First-principles data

PdPt8In2 in Immm by r2SCAN => absorption cross section per unit volume of a small sphere in water from 400 to 700 nm 15 μm²/μm³, absorption cross section per unit volume of a small sphere in water from 700 to 1350 nm 3.4 μm²/μm³
V3FeRu4 in R-3m by r2SCAN => absorption cross section per unit volume of a small sphere in water from 400 to 700 nm 6.7 μm²/μm³, absorption cross section per unit volume of a small sphere in water from 700 to 1350 nm 2.7 μm²/μm³
monoclinic Sc6Ge2SeS3 in C2/m, monoclinic by r2SCAN => absorption cross section per unit volume of a small sphere in water from 400 to 700 nm 19 μm²/μm³, absorption cross section per unit volume of a small sphere in water from 700 to 1350 nm 9.7 μm²/μm³
tetragonal Mg4Ir3Cu in I4/mmm, tetragonal by r2SCAN => absorption cross section per unit volume of a small sphere in water from 400 to 700 nm 22 μm²/μm³, absorption cross section per unit volume of a small sphere in water from 700 to 1350 nm 4.1 μm²/μm³